{"formula": "CrPd5Au2", "sg": "I4/mmm", "xc": "r2SCAN meta-GGA", "3d orbital population per Cr atom (occupied states)": 4.8, "centroid of the occupied Cr 3d PDOS (EF = 0) [eV]": -1.64, "4d orbital population per Pd atom (occupied states)": 9.4, "centroid of the occupied Pd 4d PDOS (EF = 0) [eV]": -2.40, "5d orbital population per Au atom (occupied states)": 9.7, "centroid of the occupied Au 5d PDOS (EF = 0) [eV]": -4.28}